DFT results

When a Cl atom (bonded to Al; accepting 2 H bonds from O) of intact adsorbed AlMe2Cl on amorphous Al2O3 with 7.2 OH per nm² (coverage 0.90 per nm²) is calculated with r2SCAN ΔSCF on r2SCAN+rVV10 geometries (remark: its lab check passed, but had no case like this; one small patch, and a learned potential made the glass; the surface is metastable, as it has a lower form; a bond of the surface opens), the binding energy E_b of the chlorine 2p3/2 level with respect to the vacuum level of the surface without adsorbates (calibrated to one measured line) is 203.98 eV. We ran r2SCAN ΔSCF on r2SCAN+rVV10 geometries on a Cl atom (bonded to Nb; Cl-Nb 2.26 Å) of intact adsorbed NbCl5 on am-SiO2 with a surface OH concentration of 4.1 per nm² (coverage 0.69 per nm²) (remark: its lab check passed, but had no case like this; one small patch, and a learned potential made the glass; the surface is metastable, as it has a lower form) and found that its binding energy E_b of the chlorine 2p3/2 level with respect to the vacuum level of the surface without adsorbates (calibrated to one measured line) is 205.05 eV.